At the r2SCAN level, Zn2NiMg2 (C2/c, #15) shows an elastic constant (C44) of 21.1 GPa, an elastic constant (C55) of 41.9 GPa, an elastic constant (C66) of 44.2 GPa, an elastic constant (C15) of -10.6 GPa, an elastic constant (C25) of 2.3 GPa and an elastic constant (C35) of -17.7 GPa.